Computed values

The (100) surface of CaMnCoP2 [I-4m2, No. 119] (film thickness 7.6 Å) was studied in DFT-PBEsol (remark: doubtful), where its near-Fermi-level density of states (DOS, window half-width ≈ 0.2 eV) equals 0.770 states/eV per atom. Within DFT-PBEsol, AuLiGa [F-43m, No. 216] is found to have a near-Fermi-level density of states (DOS, window half-width ≈ 0.2 eV) of 0.428 states/eV per atom and an average band velocity magnitude at EF of 8.776 10⁵ m/s. A (10-11) thin film of LaGa2 (~9 Å thick, outermost Ga replaced by Ag) was studied in DFT-PBE, where its near-Fermi-level density of states (DOS, window half-width ≈ 0.2 eV) equals 0.852 states/eV per atom. Within DFT-PBE, ZrNbN2 [P-6m2, No. 187] is found to have a near-Fermi-level density of states (DOS, window half-width ≈ 0.2 eV) of 0.394 states/eV per atom and an average band velocity magnitude at EF of 4.170 10⁵ m/s. The (001) surface of B33 ZrNi (film thickness 4.1 Å) was studied in PW91, where its near-Fermi-level density of states (DOS, window half-width ≈ 0.2 eV) equals 1.062 states/eV per atom. The (001) surface of Hf5Te4 [I4/m] (5.7 Å film) was studied in DFT-PBE, where its near-Fermi-level density of states (DOS, window half-width ≈ 0.2 eV) equals 0.792 states/eV per atom. Within DFT-PBE, the (11-20) surface of rhombohedral antimony [R-3m, No. 166] (film thickness 4.4 Å) is found to have a near-Fermi-level density of states (DOS, window half-width ≈ 0.2 eV) of 0.310 states/eV per atom. Within DFT-PBEsol, the (100) surface of beta-nickel diarsenide (film thickness 11.7 Å) is found to have a near-Fermi-level density of states (DOS, window half-width ≈ 0.2 eV) of 0.334 states/eV per atom.